Calculated properties

hexagonal phosphorus(III) fluoride (P6₃) by diffusion Monte Carlo on cohesion (with LDA's fixed nodes, against r2SCAN+rVV10) → cohesive energy correction ΔE_coh from diffusion quantum Monte Carlo -0.04 eV per atom
h-boron nitride (P6₃/mmc) by diffusion Monte Carlo on cohesion (with LDA's fixed nodes, against r2SCAN+rVV10) → cohesive energy correction ΔE_coh from diffusion quantum Monte Carlo -0.11 eV per atom